Formula	Space group	Case	Method	Remark	Result
Ge	-	carbon–vacancy pair (V_Ge–C_Ge), overall spin moment 2 μB when the defect charge is -2, 1 μB when it is -3	DD-r2SCAN	the spin is unsure; less sure for a partly filled level; depends on the cell's size	(−3/−2) level relative to the valence band maximum 0.60 eV; (−3/−2) level's depth below the conduction band minimum 0.11 eV
CuBe	Pm-3m	averaged over orientations, single crystal with fully diffuse surfaces	PBEsol + a Boltzmann size-effect model	not checked against measurements; its bulk resistivity comes from a calculation that missed its lab check	electrical resistivity at T = 295 K for a square cross-section interconnect line with 5 nm width 16.5 μΩ·cm; electrical resistivity at T = 295 K for a square cross-section interconnect line with 10 nm width 10.2 μΩ·cm; electrical resistivity at T = 295 K for a square cross-section interconnect line with 20 nm width 6.98 μΩ·cm; electrical resistivity at T = 295 K for a square cross-section interconnect line with 50 nm width 5.09 μΩ·cm